Simulation summary

r2SCAN+D3(BJ) gives yttrium indium oxide (YInO3) (space group Pnma, No. 62) a lowest zone-center optical phonon frequency (negative if imaginary) of 40.80 cm-1, an average electronic part of the relative permittivity of 4.214 and a direction-averaged n(0) of 2.053.
PBEsol predicts that Hf2Rh6C (space group Fm-3m) has a lowest zone-center optical phonon frequency (negative if imaginary) of 97.72 cm-1, an e-ph coupling constant of 0.258 and an electron mean free path at 300 K of 6.663 nm.
r2SCAN predicts that Al3NAs2 (space group P3m1) has a lowest zone-center optical phonon frequency (negative if imaginary) of 69.61 cm-1.
PBEsol gives Sn6STe5 (space group P-3m1) (-4.5% biaxial strain in the (10-10) plane) (remark: doubtful: differences from other cells or methods may come from unequal k-meshes, smearings or other settings) a lowest zone-center optical phonon frequency (negative if imaginary) of 13.53 cm-1.
PBEsol gives Ba2OS3Ti (space group Immm, No. 71) a lowest zone-center optical phonon frequency (negative if imaginary) of -373.5 cm-1.
PBEsol gives CdN2Si (space group I-42d, No. 122) (under 4 GPa) a lowest zone-center optical phonon frequency (negative if imaginary) of 127.7 cm-1, an orientation-averaged phonon thermal conductivity at 300 K of 28.46 W/m·K, a phonon thermal conductivity κ_ph in the plane normal to c at 300 K of 29.61 W/m·K, a c-axis lattice thermal conductivity at 300 K of 26.15 W/m·K and an average κ_L at 300 K (isotopically pure) of 30.45 W/m·K.
PET-OMat-S (machine-learned potential) predicts that YZn (space group Cmcm, No. 63) has a lowest zone-center optical phonon frequency (negative if imaginary) of 93.67 cm-1.
PET-OMat-S (machine-learned potential) gives LiTe2Y (space group I4_1/amd, No. 141) a lowest zone-center optical phonon frequency (negative if imaginary) of 47.79 cm-1.